Calculated properties

DFT (r2SCAN) gives a free-standing [2-1-10] NW (diameter 1.35 nm) of hexagonal Al3Ir [P63/mmc, #194] (40 atoms per unit cell, composition Al30Ir10, T = 300 K, transport along the wire axis) (remark: not checked against measurements) a ballistic conductance of 8.14 G₀, a conductance per unit cross-section in the ballistic limit of 0.441 ×10¹⁵ S/m², a Sharvin conductance per unit area relative to the bulk value of 1.88 and a fraction of bulk conductivity at the same constant scattering time of 1.67. RPBE on rescaled r2SCAN geometries gives a free-standing [110] NW (diameter 1.21 nm) of tetragonal Ru2Al3 [I4/mmm, #139] (37 atoms per unit cell, composition Al22Ru15, T = 300 K, transport along the wire axis) (remark: not checked against measurements; functionals differ widely on its moments) a ballistic conductance for a Fermi level shift of -0.2 eV of 5.34 G₀, a ballistic conductance for a Fermi level shift of -0.1 eV of 5.46 G₀, a ballistic conductance for a Fermi level shift of +0.1 eV of 6.21 G₀ and a ballistic conductance for a Fermi level shift of +0.2 eV of 6.24 G₀. PBEsol on rescaled r2SCAN geometries predicts that a free-standing [100] NW (diameter 2.04 nm) of tetragonal tungsten disilicide (WSi2) [I4/mmm, #139] (78 atoms per unit cell, composition W26Si52, T = 300 K, transport along the wire axis) (remark: not checked against measurements; functionals differ widely on its moments; its moments gain little, and may vanish with more k-points) has a ballistic conductance of 14.5 G₀, a conductance per unit cross-section in the ballistic limit of 0.346 ×10¹⁵ S/m², a Sharvin conductance per unit area relative to the bulk value of 2.55 and a fraction of bulk conductivity at the same constant scattering time of 0.973. PBEsol + non-self-consistent spin-orbit coupling on rescaled r2SCAN geometries predicts that a free-standing [100] NW (diameter 0.83 nm) of cubic OsAl [Pm-3m, #221] (12 atoms per unit cell, composition Al6Os6, T = 300 K, transport along the wire axis) (remark: not checked against measurements; functionals differ widely on its moments; its moments gain little, and may vanish with more k-points) has a ballistic conductance of 6.86 G₀, a conductance per unit cross-section in the ballistic limit of 0.988 ×10¹⁵ S/m², a Sharvin conductance per unit area relative to the bulk value of 0.815 and a fraction of bulk conductivity at the same constant scattering time of 0.434. PBEsol on rescaled r2SCAN geometries gives a free-standing [110] NW (diameter 0.57 nm) of cubic purple plague (AuAl2) [Fm-3m, #225] (6 atoms per unit cell, composition Al4Au2, T = 300 K, transport along the wire axis) (remark: not checked against measurements; partly reconstructed from the ideal cut; very sensitive to the Fermi level; run without spin, though it may be magnetic) a ballistic conductance for a Fermi level shift of -0.2 eV of 2.39 G₀, a ballistic conductance for a Fermi level shift of -0.1 eV of 1.09 G₀, a ballistic conductance for a Fermi level shift of +0.1 eV of 2.90 G₀ and a ballistic conductance for a Fermi level shift of +0.2 eV of 3.02 G₀. PBEsol + non-self-consistent spin-orbit coupling on rescaled r2SCAN geometries gives a free-standing [110] NW (diameter 0.79 nm) of tetragonal Al3Hf [I4/mmm, #139] (Al3Ti-type (D022), 16 atoms per axial period, composition Al12Hf4, 300 K, transport along the wire) (remark: not checked against measurements; run without spin, though it may be magnetic) a ballistic conductance for a Fermi level shift of -0.2 eV of 3.33 G₀, a ballistic conductance for a Fermi level shift of -0.1 eV of 2.90 G₀, a ballistic conductance for a Fermi level shift of +0.1 eV of 2.24 G₀ and a ballistic conductance for a Fermi level shift of +0.2 eV of 2.52 G₀. DFT (r2SCAN) predicts that a free-standing [001] NW (diameter 1.56 nm) of orthorhombic zirconium disilicide (ZrSi2) [Cmcm, #63] (42 atoms per unit cell, composition Zr14Si28, T = 300 K, transport along the wire axis) (remark: not checked against measurements; partly reconstructed from the ideal cut) has a ballistic conductance of 8.55 G₀, a conductance per unit cross-section in the ballistic limit of 0.345 ×10¹⁵ S/m², a Sharvin conductance per unit area relative to the bulk value of 0.923 and a fraction of bulk conductivity at the same constant scattering time of 0.383.